Simulation summary

D022 TiAl3 (I4/mmm), at 6 GPa by PBEsol -> elastic constant C13 64.80 GPa, elastic constant C33 265.5 GPa, elastic constant C44 113.8 GPa, Poisson's ratio (Hill average) 0.192, longitudinal speed of sound in a polycrystal 8.724 km/s, transverse speed of sound in a polycrystal 5.384 km/s [experiment: TiAl3 (I4/mmm) at ambient pressure: Poisson's ratio 0.18; TiAl3 (tetragonal, I4/mmm) at ambient pressure: C13 45.5 GPa (single crystal), C33 217.5 GPa (single crystal), C44 92 GPa (single crystal)]
MoVC (P3m1) by r2SCAN -> elastic constant C13 148.8 GPa, elastic constant C33 481.8 GPa, elastic constant C44 122.6 GPa, Drude plasma energy (mean over directions) 5.245 eV, Drude plasma energy (in the basal plane) 4.965 eV, Drude plasma energy (along c) 5.765 eV
YGaN2 (P-4m2), -3% biaxial strain in the (001) plane by PBEsol -> elastic constant C13 126.0 GPa, elastic constant C33 227.2 GPa, elastic constant C44 5.68 GPa, energy relative to the unstrained cell 12.44 meV/atom, mean in-plane stress, positive in tension -4.685 GPa, Poisson's ratio (Hill average) 0.435
ordered Sc₀.₅Al₀.₅N (P4̄m2) by PBEsol -> elastic constant C13 143.7 GPa, elastic constant C33 227.0 GPa, elastic constant C44 70.94 GPa, Poisson's ratio (Hill average) 0.345, longitudinal speed of sound in a polycrystal 8.553 km/s, transverse speed of sound in a polycrystal 4.163 km/s
Sc₂GaAlN₄ (R3m) by PBEsol -> elastic constant C13 95.94 GPa, elastic constant C33 485.6 GPa, elastic constant C44 123.7 GPa, Poisson's ratio (Hill average) 0.238, longitudinal speed of sound in a polycrystal 9.095 km/s, transverse speed of sound in a polycrystal 5.332 km/s
ordered Ga₀.₅Al₀.₅N (R3m) by PBEsol -> elastic constant C13 85.63 GPa, elastic constant C33 412.5 GPa, elastic constant C44 95.02 GPa, Poisson's ratio (Hill average) 0.261, Vickers hardness (empirical estimate) 16.79 GPa, longitudinal speed of sound in a polycrystal 8.523 km/s
Al₃P₂As (I4̄m2) by PBEsol -> elastic constant C13 62.22 GPa, elastic constant C33 120.4 GPa, elastic constant C44 56.62 GPa, Poisson's ratio (Hill average) 0.274, Vickers hardness (empirical estimate) 6.580 GPa, longitudinal speed of sound in a polycrystal 7.025 km/s